Computed values

Calculations on orthorhombic Nb3Ni2Pt3 (space group Immm, orthorhombic) with r2SCAN meta-GGA yield a real part ε_1 of the complex permittivity for 633 nm light of -2.4 and an imaginary relative permittivity (2nk) at 633 nm of 34.